DFT results

Formula, Symmetry, Case, Method, Remark, Result
BaPb, "P6_3/mmc, #194", -, DFT-HSE06, -, calculated band gap 0.00 eV
SrAg2SeTe, "P3m1, #156", "biaxial ε∥ = -3%, (10-10) plane", DFT-HSE06, -, "calculated smallest direct gap 1.170 eV; energy relative to the unstrained cell 12.19 meV/atom; mean in-plane stress, positive in tension -2.428 GPa"
Hf2Te3SCl4, Cm, -, HSEsol, -, calculated band gap 1.39 eV
MgCl2 (magnesium chloride), "Fm-3m, #225", -, GAM, doubtful: the cell is unstable against strain in DFT, elastic constant C11 132.4 GPa; elastic constant C12 4.47 GPa; elastic constant C44 -19.06 GPa